α-cristobalite SiO2(101) surface with 4.9 single silanol groups per nm², N atom (in a molecule with no bond to the surface; bonded to 2 C and Si; accepting an H bond from O) of intact adsorbed SiMe2(NMe2)2, adsorbate coverage of 0.61 per nm² by r²SCAN on r²SCAN+rVV10 geometries => ground-state q_Bader(N) -1.47 e, Bader charge of N with the core hole (hole charge included) -1.31 e, number of electrons gained by the adsorbate on core-hole formation from Bader analysis, which overestimates the charge transfer 0.13
β-silicon nitride, point defect Ag_i by G0W0@r²SCAN + r²SCAN relaxation energies (remark: a lower state may be missing; less sure for a partly filled d or f shell; a charge may not be stable; the host's gap may be too narrow; not converged with the cell's size; not checked against measurements) => E(+/0) - E_VBM 4.77 eV, E(0/-) - E_VBM 4.95 eV
reaction [IrCl3]2(g) → 2 Ir(s) + 3 Cl2(g) by r²SCAN+rVV10//rev-vdW-DF2 (remark: this method missed its lab check, putting depositions too far uphill) => ΔE_elec of reaction 1.74 eV, Gibbs free energy of reaction at 200 °C and 1 bar partial pressure of each gas 0.49 eV, Gibbs free energy of reaction at 300 °C and 1 bar partial pressure of each gas 0.25 eV, Gibbs free energy of reaction at 400 °C and 1 bar partial pressure of each gas 0.02 eV
uncoated Cu2O(111) substrate, ordered monolayer of the carboxylic acid C13H23F3O2 (R-COOH → RCOO* + H*, R = 12,12,12-trifluorododecyl, H* on a surface anion), 1-molecule cell, 3.23 molecules/nm² by rev-vdW-DF2 (remark: this kind of calculation missed its lab check; such changes were mostly too negative; a non-stoichiometric surface may be more stable; protons moved, so the layer isn't quite the equation's product; includes a rearrangement of the surface) => coating-induced vacuum level shift without band bending -0.53 eV
C on the Si site at the (011) twin boundary in MnP-type NiSi, with 3.01 solute atoms per square nanometre by LAK + Landauer transport (remark: the same calculation in r2SCAN missed its lab check on pure metals' clean boundaries; may not be converged) => segregation-induced change in GB specific resistance 0.060 fΩ m², area-normalized resistance 1.94 fΩ m², electron reflection coefficient R (mean) 52.1 %, Landauer G/A 0.2680 ×10¹⁵ S/m²
zircon-type ZrSiO4, point defect N_O, charge 0, spin 1/2, about Cs symmetry, nucleus: O with 1 Si at 1.62 Å and 2 Zr at 2.13 to 2.27 Å, 2.81 Å from the atom with the most spin, mean of 2 alike by PBEsol on HSE06 geometries => isotropic ¹⁷O HFCC -1.38 MHz, anisotropic ¹⁷O hyperfine coupling constant b (A∥ = a + 2b) -3.65 MHz, atomic spin population (Voronoi partitioning) 0.021 electrons
surface decomposition of CH3CHCHC(CH3)O* to CH3CCHC(CH3)O* + H* on the Al termination of θ-CuAl2(001) by harmonic transition-state theory on rev-vdW-DF2 (remark: this method missed its lab check on barriers) => decadic logarithm of the forward rate coefficient in s⁻¹ at 200 °C 2.5, decadic logarithm of the forward rate coefficient in s⁻¹ at 300 °C 4.3, decadic logarithm of the forward rate coefficient in s⁻¹ at 400 °C 5.6, log10(k_rev/s⁻¹) at 300 °C, per site at unit coverages 5.4, log10 γ at 300 °C, γ = reaction probability per gas-surface collision 0.0
the reaction Al(CH3CH(CH2)CH3)2(N(CH3)2)* → Al(CH3CH(CH2)CH3)2* + N(CH3)2* on Al/Sc-terminated Al3Sc(111) by harmonic transition-state theory on rev-vdW-DF2 (remark: this method missed its lab check on barriers) => decadic logarithm of the forward rate coefficient in s⁻¹ at 200 °C 6.5, decadic logarithm of the forward rate coefficient in s⁻¹ at 300 °C 7.7, decadic logarithm of the forward rate coefficient in s⁻¹ at 400 °C 8.5, log10(k_rev/s⁻¹) at 300 °C, per site at unit coverages 7.8, log10 γ at 300 °C, γ = reaction probability per gas-surface collision 0.0